TiSi2 (titanium silicide) (Fddd), K in solid solution, chemical-potential range limited by precipitation of the pure elements or by vacancies forming spontaneously, without other compounds as competing phases | r²SCAN (remark: this method missed its lab check) | activation energy for Si-vacancy-mediated diffusion at equilibrium under Ti-rich conditions, referenced to the most stable site 1.89 eV | activation energy for Si-vacancy-mediated diffusion at equilibrium under Si-rich conditions, referenced to the most stable site 2.68 eV
amorphous In-Ga-Zn oxide (In:Ga:Zn = 2:3:1), Ga atom (bonded to 5 O; 3.88 Å from the defect) at an O vacancy holding one H (charge +1; as H on metal; the missing O was bonded to 2 In and 2 Ga; nearest metals Ga at 1.9 Å, Ga at 2.2 Å, In at 2.4 Å, In at 2.4 Å and Zn at 3.5 Å) | r²SCAN (remark: such values missed their lab check; a learned potential made the glass) | ⁷¹Ga quadrupole coupling C_Q (eQV_zz/h) 19.9 MHz | asymmetry parameter of the nuclear quadrupole interaction 0.30
hexagonal BN, oxygen–oxygen defect pair (ON–ON), charge state 0, C1 symmetry, experimental lattice parameters | RPBE | average O–B bond length (2 bonds) for the defect O atom farther from its nearest B 1.390 Å | average O–B bond length (2 bonds) for the defect O atom closer to its nearest B 1.397 Å
Rh(111) (clean surface), surface Rh atom (bonded to 9 Rh, and to C of the adsorbate; 0.2 Å above the adsorbate-free surface's top heavy atom) beside reacted Cr(CO)6 (split into C4CrO4 (on Rh) and 2 × CO (on Rh)), 1.01 nm⁻² coverage | PBEsol ΔSCF on r²SCAN+rVV10 geometries (remark: its lab check passed, but had no case like this; other products may be lower) | Rh 3d5/2 binding energy (referenced to the Fermi level, calibrated to one measured line) 307.59 eV | Rh 3d5/2 chemical shift referenced to the substrate's own Rh 3d5/2 line 0.37 eV
the gas-phase dissociative electron attachment e⁻ + Zr(NHtBu)(OMe)3 → Zr(NHtBu)(OMe)2⁻ + OCH3 | B2GP-PLYP-D3(BJ)//ωB97X-D3(BJ) (remark: not checked against measurements) | reaction threshold energy from thermochemistry at 0 K 4.66 eV
intermediate of the gas-phase ligand exchange Rh(EtCp)(chd) + AlCl3 → Rh(chd)Cl + Al(EtCp)Cl2, singlet, with both the old and the new bonds; chd: 1,3-cyclohexadiene | PW6B95-D3(BJ)//ωB97X-D3(BJ) (remark: not checked against measurements) | ΔH_298 with respect to the isolated reactants -44.4 kJ/mol
Ta substituted at the Hf position in non-crystalline Hf41Si11N48, averaged over the different sites | RPBE on r²SCAN geometries (remark: not checked against measurements; a learned potential made the glass; sites were chosen for an easy hop of the host's atom) | Eb(solute–V_Hf), neighbouring pair, positive for attraction -0.13 eV
intermetallic Ni2Al3 (P-3m1), anti-site disordering, degree of long-range order η = 0.50, 1 for perfect order, 0 for a random alloy | PBEsol (remark: the lattice partly rebuilt itself on relaxing; not fully relaxed) | density of states at the Fermi level 0.37 states/(eV atom) | energy per atom relative to the perfect crystal 0.217 eV/atom
(101) surface of α-cristobalite SiO2 with 4.9 Q³ silanols per nm², reaction O-AlMe2* + iPrOH → O-AlMe(OiPr)* + CH4 (co-reactant's ligand exchange; following O-H* + AlMe3 → O-AlMe2* + CH4; the grafted Al is bonded to one O and one OH of the surface), calculated in a cell of 1.63 square nanometers | r²SCAN+rVV10 (remark: charges from the smooth valence density) | Bader atomic charge on the reacting Al centre at the saddle point 2.40 e | Bader atomic charge on the reacting C centre at the saddle point -0.70 e
Si(111) slab with H atoms on the remaining surface sites, gain peak (mostly the symmetric Si-H stretch of SiH3 bonded to Si) in the infrared difference spectrum (after less before, reacting groups only, field normal to the surface, 20 cm-1 line width) of the step Si2H6(g) → Si2H5* + H* (at two neighbouring top atoms (bare Si and bare Si)), cell covering 1.2 square nanometres | r²SCAN+rVV10 (remark: not checked against measurements; the product may have lower forms) | increase in infrared intensity per cell (equivalent single line of the same height) 57 km/mol
unmodified titanium (0001), ordered monolayer of the phosphonic acid C10H6F17O3P (R-PO(OH)2 → RPO3H* + ½ H2, R = 1H,1H,2H,2H-perfluorodecyl) | r²SCAN+rVV10 on rev-vdW-DF2 geometries (remark: not checked against measurements; r2SCAN+rVV10's magnetism here may be an artefact; a small difference, which magnifies errors; at one density or more, a packing that reacted further is lower, so the layer may not last; at one density or more, without spin, though the layer may be magnetic) | differential reaction energy per molecule from 2.25 to 2.69 molecules/nm² (negative = favorable) -5.2 eV
bare m-ZrO2(-111), reaction Ti(NMe2)4 → Ti(NMe2)3* + NMe2* (dissociative adsorption), calculated in a cell of 1.33 square nanometers | r²SCAN+rVV10 | length of the newly formed Ti–O bond in the product 1.82 Å | length of the newly formed N–Zr bond in the product 2.10 Å
2H-AlN, zirconium–nitrogen defect pair (Zr_Al–N_i), charge -1, spin 1/2, about C1 symmetry, nucleus: Al with 5 N at 1.93 to 2.01 Å, 3.76 Å from the atom with the most spin | HSE06 (remark: this charge is never the stable one) | ²⁷Al quadrupolar coupling constant 2.09 MHz | nuclear quadrupole coupling asymmetry η 0.23 | spin density integrated over the atom's Voronoi cell 0.017 electrons | l = 0 projected spin population in the atom's PAW sphere 0.001 electrons | p-orbital spin population in the atom's PAW sphere 0.007 electrons | d-projected spin magnetization within the atom's PAW sphere 0.007 electrons
hydroxylated α-Al2O3(0001) with a bridging OH density of 15.3 nm⁻², band of the Al-O stretch of OH bonded to two Al (mixed with the bend of OH bonded to two Al; 2 modes per cell) at the reacting site before the step O-H* + O-Hf(OH)3* → (O)2Hf(OH)2* + H2O (earlier: HfCl4 binds at O-H and loses Cl as HCl, then H2O replaces the grafted group's Cl with OH, releasing HCl (three times)), cell covering 1.4 square nanometres | PBEsol (remark: not checked against measurements; less sure, as it couples to atoms that were held; rough, from few k-points) | IR band intensity per simulation cell (sum over both field directions parallel to the surface) 420 km/mol
CSi (F-43m), interstitial F at the core of the 30° Shockley partial dislocation with C core atoms, Burgers vector 1/6⟨112⟩, line along ⟨110⟩, glide plane (111), core structure: glide set, with its core atoms paired along the line, one defect per 12.3 Å of line | r²SCAN | distance between fluorine and its closest atom in the bulk, charge +1 1.52 Å | Lowdin charge of F, bulk defect in charge state +1 -0.26 e
intermetallic AuSn (P6_3/mmc), structure type NiAs, shear plane (0001), shear direction [2-1-10], other σij = 0 | r²SCAN | minimum eigenvalue of the acoustic tensor at 14% shear strain 7.1 GPa